indium at the Σ13 (320)[001] symmetric tilt boundary of face-centered cubic Cu, solute coverage of one atom per 0.69 nm² | RPBE (remark: the same calculation in r2SCAN missed its lab check) | segregation energy at the most stable site, relative to a substitutional site in bulk Cu (negative = favorable segregation) -0.81 eV
Zn at the coincidence interface of Cu(111) with Ti-terminated TiN(111), substituting on the most open Cu site, one solute atom per 0.66 nm², matched at 4:3 surface cells, rotated by 30°, TiN strained by -2.4% and -2.4% | r2SCAN (remark: not checked against measurements; an idealized interface, with no sites tried inside the TiN) | solute binding energy relative to a substitutional site in bulk Cu, negative if bound 0.02 eV
In at the coincidence interface of Cu(111) with Ta-terminated rock-salt TaN(111), one solute atom per 0.72 nm², matched at 13:9 surface cells, rotated by 13.9°, TaN strained by -2.3% and -2.3% | PBEsol (remark: not checked against measurements; an idealized interface, with no sites tried inside the TaN; the partner has distorted) | segregation energy at the most stable site, relative to a substitutional site in bulk Cu (negative = favorable segregation) -0.30 eV